Computed values

Formula	Symmetry	Case	measured	Functional	Remark	Surface energy [J/m2]
Ti2CoPd5	Cmcm	(001) surface	-	PBEsol	-	2.02
CaCO3	C222_1	(3 1 1) face	CaCO3 (R-3c): surface energy 0.23 J/m² (experimental)	r2SCAN	-	0.05
V6CSb2Te2	R-3m	(10-11) surface	-	PBEsol	-	0.99
LaMoN3	Pna2_1	(1 1 0) face	-	r2SCAN	-	1.04
AgCu2SbS4	I-42m	(1 1 2) face	-	r²SCAN+rVV10	-	0.49
FeBe2B2	Pnnm	(0 1 1) face	-	r2SCAN	-	0.53
LaCo4Ru	Cmmm	(2 2 1) face	-	r2SCAN	-	1.85
Tl2Sb2S	R-3m	(0001) face	-	r²SCAN+rVV10	-	0.21
NaFeO2	R32	(10-11) face	-	r2SCAN	may be polar	0.73
Pd6S	P-31c	(11-23) face	-	r2SCAN	-	1.30
NaSrNbVO6	P2_1	(1 0 0) face	-	r2SCAN	-	0.98
CdTeO2F2	Cmcm	(1 1 1) face	-	r2SCAN	-	0.53